r2SCAN shifted to the HSE06 gap gives monoclinic Na₂BiCO₇P (P2₁/m, no. 11) a refractive index at 589 nm (along b) of 1.70, a refractive index at 589 nm (at 30° from a) of 1.72 and a refractive index at 589 nm (at 30° from c) of 1.77.
r2SCAN gives tetragonal Cu₂TiZrSi₄ (P4mm, no. 99) a bulk modulus of 139 GPa.
r2SCAN predicts that monoclinic SrAsP₂ (C2/m, no. 12) has a formation energy of -0.73 eV per atom.
r2SCAN+rVV10 gives monoclinic BiHSe₂O₆ (Cc, no. 9) a field gradient Vzz (Bi) of -35.2 ×10²¹ V/m², a field gradient's asymmetry (Bi) of 0.19, a quadrupole coupling size (Bi) of 359 MHz, a highest NQR line (Bi) of 59.7 MHz, a field gradient Vzz (H) of 2.80 ×10²¹ V/m² and a field gradient's asymmetry (H) of 0.15.
r2SCAN predicts that tetragonal ZrHfSi₂O₈ (I4̄m2, no. 119) has an electrons per atom (filled shells, O 2p) of 5.0 and a band centre from the valence band top (filled shells, O 2p) of -2.58 eV.
r2SCAN predicts that tetragonal In₄Au₃PtBa₂ (P4̄m2, no. 115) has a resistivity times mean free path along worst axis of 28.1 ×10⁻¹⁶ Ω m².
r2SCAN+rVV10 gives K3Tl2GaBr6 (C2/m) an electron mass (along b) of 0.38 m_e, an electron mass (at 23° from [101]) of 0.40 m_e and an electron mass (at 19° from [10−1]) of 0.80 m_e.
HSE06 predicts that ThAgAsO (P4/nmm) has a calculated least direct gap of 0.69 eV, a calculated band gap with spin-orbit coupling of 0.22 eV and a calculated least direct gap with spin-orbit coupling of 0.51 eV.
r2SCAN+U+rVV10 predicts that monoclinic Mn₃Cd₅Cl₁₆ (Cm, no. 8) has an other spins edge below the valence band top of 0.09 eV and an other spins edge above the conduction band bottom of 0.02 eV.
r2SCAN predicts that orthorhombic GaScYGe (Amm2, no. 38) has a plasma frequency of 2.56 eV, a rms Fermi velocity of 3.68 ×10⁵ m/s, a resistivity times mean free path of 29.9 ×10⁻¹⁶ Ω m², a lowest plasma frequency of 1.16 eV, a highest plasma frequency of 4.01 eV and a resistivity times mean free path along best axis of 12.7 ×10⁻¹⁶ Ω m².
r2SCAN+rVV10 predicts that monoclinic UK₅S₅ (C2/m, no. 12) has a volume of 30.6 Å³ per atom.
r2SCAN+rVV10 predicts that Cs2PaBr2Cl4 (C2/m) has an elastic constant (C44) of 6.3 GPa, an elastic constant (C55) of 8.1 GPa, an elastic constant (C66) of 6.8 GPa, an elastic constant (C15) of -1.1 GPa, an elastic constant (C25) of -0.5 GPa and an elastic constant (C35) of 1.2 GPa.